{"formula": "freestanding (10-10)-oriented film of wurtzite GaN (P63mc, 6 cation layers thick)", "case": "2×1 cell, bare, doped with 1 In for Ga per 33 Å² cell, dopants in the second cation layer", "xc": "r2SCAN+rVV10", "remark": "this method missed its lab check", "ΔE_seg(In) relative to the middle of the film, < 0 if favorable [eV per In]": -0.082}